{"compound": "substrate-free ZrO2 film 5 cation layers thick, cut parallel to the (-111) plane of the monoclinic P21/c crystal", "system": "each surface carrying 6 added H2O per 44 Å²", "method": "r²SCAN+rVV10", "remark": "not checked against measurements", "energy with respect to the bulk monoclinic (P21/c) phase and isolated H2O at 0 K [meV per cation]": -254.9}
{"compound": "free-standing Hf0.5Zr0.5O2 slab (parent phase: polar orthorhombic Pca21, orientation: (010), cation layers: 6)", "system": "4 H2O adsorbed for every 27 Å² of each face, alternately stacked Hf and Zr planes, polar direction parallel to c", "method": "r²SCAN+rVV10", "remark": "not checked against measurements", "energy with respect to the bulk monoclinic (P21/c) phase and isolated H2O at 0 K [meV per cation]": -231.3, "E(parent bulk) − E(monoclinic P21/c bulk) [meV per cation]": 38.7}
{"compound": "a free-standing (110) film of 4 cation layers cut from non-polar orthorhombic (Pbcn) HfO2", "system": "indexed on a 4.9 × 5.7 × 5.2 Å cell, with 3 H2O taken up on each face per 39 Å² cell", "method": "r²SCAN on r²SCAN+rVV10 geometries", "remark": "not checked against measurements", "energy with respect to the bulk monoclinic (P21/c) phase and isolated H2O at 0 K [meV per cation]": -0.4, "E(parent bulk) − E(monoclinic P21/c bulk) [meV per cation]": 92.7}